- orthorhombic Ba4In6O13 (100) surface in Iba2, no. 45, terminated by a half layer of O, with O beneath, from the bulk band edges: HSE ionization potential 5.95 eV
- monoclinic HfO2 in P21/c, P on Hf's site: r2SCAN with HSE06 band edges (-1/+1) level relative to the valence band maximum 3.02 eV, (-1/+1) level's depth below the conduction band minimum 2.67 eV
- rhombohedral BiCaO3 (11-20) surface in R3, no. 146, O-terminated, with O and O beneath, from the bulk band edges: HSE CBM depth below vacuum 4.00 eV
- Ag2GeO3 in P212121: r²SCAN E_above_hull 15 meV atom⁻¹, atomisation energy per atom 4.00 eV per atom, ρ_calc 6.50 g cm⁻³
- MgHgSi2P4 in I-4, Co on Mg's site: r2SCAN with HSE06 band edges ZPL for capture of a valence-band hole (initial charge state -1) 1.50 eV, Franck–Condon relaxation energy on hole trapping by the -1 charge state 0.22 eV, average phonon energy ⟨ħω⟩ for hole trapping at a defect of charge -1 31 meV, lower bound on the HR factor for hole capture at charge -1 7.2, classical barrier for nonradiative hole capture in charge state -1 1.86 eV, vertical emission energy for radiative hole capture by the -1 state 1.28 eV
- tetragonal AlBaGaTe4 in P4/nbm, no. 125, La dopant on a Ba site (La_Ba), in the growth that favours it most: r2SCAN+rVV10 with HSE06 band edges E_f(q = +1, EF = E_VBM) -0.72 eV, E_f(q = 0, EF = E_VBM) 0.91 eV
- orthorhombic ordered GeTe0.5Se0.5 (100) surface in Pmc21, no. 26, GeSe-terminated, with GeTe beneath, from the bulk band edges: HSE CBM depth below vacuum 4.28 eV
- orthorhombic NiPbY (001) surface in Pnma, no. 62, Y-terminated, with NiPb beneath: r²SCAN electron work function 3.17 eV